DFT results

## HfO2(100) (P42/nmc)/GdNbO4(010) (C2/c) interface
r2SCAN+rVV10 results
ideal work of separation: 1.53 J/m²
minimum atom–atom distance between film and substrate: 2.16 Å
interface dipole potential step ΔV: -0.357 eV

## SrTiO3(100) (Pm-3m)/ZnTe(100) (F-43m)
r2SCAN+rVV10 with HSE06 band edges results
VBO (SrTiO3 relative to ZnTe): -2.08 eV
CBO (SrTiO3 relative to ZnTe): -0.783 eV

## BaSiF6(11-20) (R-3m)/CaO(100) (Fm-3m) interface
r2SCAN+rVV10 results
ideal work of separation: 0.527 J/m²
minimum atom–atom distance between film and substrate: 2.37 Å
interface dipole potential step ΔV: 0.825 eV

## BAsO4(100) (I-4)/Ca4P2O(001) (I4/mmm)
r2SCAN+rVV10 with HSE06 band edges results
VBO (BAsO4 relative to Ca4P2O): -6.04 eV
CBO (BAsO4 relative to Ca4P2O): -1.34 eV

## KCl(001)–RuAl(110) interface
r2SCAN+rVV10 results
remark: this method failed a lab check: a work of adhesion's change between two substrates
ideal work of separation: 0.440 J/m²
interfacial work of adhesion (bounded above by 2γ of the metal): 0.443 J/m²
wetting angle θ: 147 °

## Si(111) (Fd-3m)/BaTe2(112) (I4/mcm)
r2SCAN+rVV10 with HSE06 band edges results
VBO (Si relative to BaTe2): 0.315 eV
CBO (Si relative to BaTe2): 0.351 eV

## ErMg(110) (Pm-3m) deposited on Sr2GeSe4(010) (Ama2), coincidence cell 2
r2SCAN+rVV10 with HSE06 band edges results
remark: this method failed a lab check: a barrier's change between two metals on one substrate; 4f levels left out
φBn: 0.133 eV
φBp: 2.50 eV

## Cd2Ge2As3P (space group No. 5)
r2SCAN+rVV10 results
mean atomic volume: 24.2 Å^3/atom

## P63/mmc Nb2AlC(0001) on P-4m2 AlInP2(112) [zincblende (110)]
r2SCAN+rVV10 results
remark: this method failed a lab check: work of separation
ideal work of separation: 3.13 J/m²

## Be2C(111) (Fm-3m)/LaYO3(110) (Pnma) interface
r2SCAN+rVV10 results
ideal work of separation: 1.23 J/m²
minimum atom–atom distance between film and substrate: 1.60 Å
interface dipole potential step ΔV: 1.98 eV

## WO3(001) (P4/nmm)/CaO2(001) (I4/mmm) interface
r2SCAN+rVV10 results
ideal work of separation: 0.262 J/m²
minimum atom–atom distance between film and substrate: 2.49 Å
interface dipole potential step ΔV: 1.10 eV

## RbHoS2(10-14) (R-3m)/SnS2(0001) (P-3m1) interface
r2SCAN+rVV10 results
ideal work of separation: 0.278 J/m²
minimum atom–atom distance between film and substrate: 3.30 Å
interface dipole potential step ΔV: -0.524 eV

## Amm2 BaTiO3(010) on I-42d CuInS2(110)
r2SCAN+rVV10 results
ideal work of separation: 1.21 J/m²
minimum atom–atom distance between film and substrate: 2.24 Å
interface dipole potential step ΔV: -1.16 eV

## junction between ZnCdSe (Zn content 56.25%) and Zn0.4375Cd0.3125Mg0.25S0.125Se0.875, (001) orientation, at the in-plane lattice constant of Zn0.625Cd0.375Se
HSE06 + SOC results
CBO (Zn0.4375Cd0.3125Mg0.25S0.125Se0.875 relative to Zn0.5625Cd0.4375Se): 0.205 eV
VBO (Zn0.5625Cd0.4375Se relative to Zn0.4375Cd0.3125Mg0.25S0.125Se0.875): 0.271 eV
calculated bandgap of Zn0.5625Cd0.4375Se: 1.80 eV
calculated bandgap of Zn0.4375Cd0.3125Mg0.25S0.125Se0.875: 2.27 eV

## Sc2O3(100) (Ia-3)/SiC2N4(100) (Pn-3m)
r2SCAN+rVV10 with HSE06 band edges results
VBO (Sc2O3 relative to SiC2N4): 1.99 eV
CBO (Sc2O3 relative to SiC2N4): 2.11 eV

## junction between AlGaN (Al content 75%) and AlGaN (Al content 56.25%), (0001) orientation, at the in-plane lattice constant of Al0.75Ga0.25N
HSE06 + SOC results
remark: this method failed a lab check: barrier for holes
VBO (Al0.75Ga0.25N relative to Al0.5625Ga0.4375N): -0.141 eV

## XeF4(100) (P21/c)/CdS(10-10) (P63mc)
r2SCAN+rVV10 with HSE06 band edges results
VBO (XeF4 relative to CdS): -2.45 eV
CBO (XeF4 relative to CdS): 0.00291 eV

## amorphous SiO2/HfO2 with an oxide layer of 50% Ac and 50% Y
DFT (r2SCAN) results
remark: a learned potential made the glass
Vth shift: -0.533 V
thickness increase: 2.98 Å
energy relative to the crystalline oxide, normalised per cation: -0.392 eV

## MgGeP2(110) (I-42d)/YScO3(100) (Pnma)
r2SCAN+rVV10 with HSE06 band edges results
VBO (MgGeP2 relative to YScO3): 2.56 eV
CBO (MgGeP2 relative to YScO3): -1.66 eV

## CaS(100) (Fm-3m)/Si(110) (Fd-3m) interface, coincidence cell 4
r2SCAN+rVV10 results
ideal work of separation: 0.578 J/m²
minimum atom–atom distance between film and substrate: 2.39 Å
interface dipole potential step ΔV: -2.18 eV

## Cu2SiS3(010) (Cc)/InGaSb2(112) (P-4m2) [zincblende (110)] interface, coincidence cell 2
r2SCAN+rVV10 results
ideal work of separation: 0.459 J/m²
minimum atom–atom distance between film and substrate: 2.44 Å
interface dipole potential step ΔV: 0.674 eV

## I4/mmm Gd2BiO2(001) on I-42m Cu2HgSiTe4(001)
r2SCAN+rVV10 with HSE06 band edges results
remark: this method failed a lab check: a barrier's change between two metals on one substrate; 4f levels left out
φBn: 0.463 eV
φBp: 0.231 eV

## Zr3Al3C5(0001) (P63/mmc)/C(111) (Fd-3m) interface
r2SCAN+rVV10 results
minimum atom–atom distance between film and substrate: 2.02 Å

## RbSmO2(0001) (R-3m)/K3Bi(0001) (P63/mmc) interface
r2SCAN+rVV10 results
ideal work of separation: 0.717 J/m²
minimum atom–atom distance between film and substrate: 2.63 Å
interface dipole potential step ΔV: -3.00 eV